dissociation of adsorbed CH2CC into CHCC* and H* on Si-terminated Mo5Si3(110) by r2SCAN+rVV10//rev-vdW-DF2 (remark: not checked against measurements) -> ΔE of reaction with adsorbates at infinite separation 0.13 eV
bare Cu(111), reaction 2 CH3SO3* → C2H6SO3* + SO3* at a full inhibitor layer of methanesulfonic acid (bound by MeSO3H → CH3SO3* + ½ H2; 5.4 per nm²), 1.48 nm² cell by RPBE//r2SCAN+rVV10 (remark: r2SCAN+rVV10 missed its lab check on layers' densities and losses; other bonds change too; the products may lie far above their lowest places) -> reaction energy to the adsorbed products 0.84 eV
SiH3N(CH3)2* dissociation to SiH2N(CH3)2* + H* on the NiSi(111) surface exposing both Ni and Si by r2SCAN+rVV10//rev-vdW-DF2 (remark: not checked against measurements) -> ΔE of reaction with adsorbates at infinite separation -1.30 eV
Ru(0001) + 4.0 F nm⁻² (terrace), etch step *RuF4 + *F → RuF5(g) (the Ru is an adatom, and takes F from the terrace), 1.01 nm² surface cell by rev-vdW-DF2//r2SCAN+rVV10 (remark: not checked against measurements; its electronic state is in doubt; the initial surface has a lower form) -> reaction energy excluding product desorption 0.29 eV, ΔE_r to the lowest-energy adsorbed product found 0.22 eV